First-principles data

1. bare Cu(111) surface, surface Cu atom (bonded to 9 Cu, and to Cl of the adsorbate; level with the adsorbate-free surface's top heavy atom; one of 3 alike) beside reacted SiMe2Cl2 (split into C2H6ClSi (on Cu) and Cl (on Cu)), adsorbate coverage of 1.14 per nm²: r²SCAN on r²SCAN+rVV10 geometries (remark: other products may be lower) net Bader charge of the copper atom in the ground state 0.13 e, Bader charge of Cu with the core hole (hole charge included) 0.64 e